Calculated properties

tetragonal SrZn₄Si₃ (space group P4/mmm), at the lattice parameters of CaZn₄Si₃ / LDA (VWN) / D(E) averaged from about 0.2 eV below to about 0.2 eV above EF: 0.211 states/eV per atom
orthorhombic Ba₄SbCl₅ (space group Immm) / hybrid DFT (HSE06) / calculated energy gap: 1.94 eV
SrAg2PtGe (space group I4mm) / PET-OMat-S (machine-learned potential) / modulus of rigidity (Hill average): 21.30 GPa / Hill-averaged Young's modulus: 57.82 GPa / elastic stiffness constant C11: 85.34 GPa / elastic stiffness constant C12: 49.39 GPa / elastic stiffness constant C13: 60.71 GPa / elastic stiffness constant C33: 104.4 GPa
triclinic Ag₄Sn₂Se₃STe₂ (space group P1) / SevenNet-0+D3(BJ) (machine-learned potential) / volume: 28.6 Å³/atom
hexagonal LiSrSb (space group P-6m2) / SevenNet-l3i5 (machine-learned potential) / frequency of the lowest Γ-point optical mode (negative values denote imaginary frequencies): 67.75 cm^-1
L12 TiPd₃ / HISS / calculated energy gap: 0.00 eV
scheelite-type ScVO₄, (001) plane strained biaxially by +1.5% / DFT (r2SCAN) / static k value: 24.1
Ag2GeS2Te (space group Cmc21), +4.5% shear strain between [010] and [001] / DFT (LDA) (remark: without LO-TO splitting) / maximum zone-center phonon frequency (no LO-TO splitting): 388 cm^-1
orthorhombic TiCrMo (space group Imma) / DFT (r2SCAN) / average distance from Mo to its 6 nearest neighbors: 2.534 Å
orthorhombic Ti₆Cd₂Cu (space group Fmmm), ε_[010] = +1.5%, uniaxial / hybrid DFT (HSE06) / volume: 17.4 Å³/atom
tetragonal BaSrPb₂O₆ (space group I-42m) / DFT-PBEsol / maximum phonon frequency at Γ (simulation cell): 607.8 cm^-1
Ba2ScFeO6 (space group Fm-3m) / LAK (remark: not the ground state) / formation energy from the elements: -2.76 eV per atom